Compound & System & Functional & Remark & Shortest lattice parameter of the pseudocubic cell [Å] & Intermediate-length cell edge in the pseudocubic setting [Å] & Largest pseudocubic lattice parameter [Å] \\
\hline
monoclinic (P21/c) HfO2 & clamped to the polar phase's (001) plane at +2% biaxial strain, in its own lowest orientation & r²SCAN+rVV10 & not checked against measurements & 5.115 & 5.119 & 5.336 \\
HfO$_2$ in the tetragonal P42/nmc phase with 12.5% cerium substitution on the cation sublattice & in-plane cell vectors of the polar phase's (111) plane scaled by +2% biaxial strain, own orientation of lowest energy, one special quasi-random Hf$_{28}$Ce$_4$O$_{64}$ cell & DFT (r2SCAN) & not checked against measurements; the tetragonal cell is distorted, and is tetragonal only on average & 5.134 & 5.164 & 5.270 \\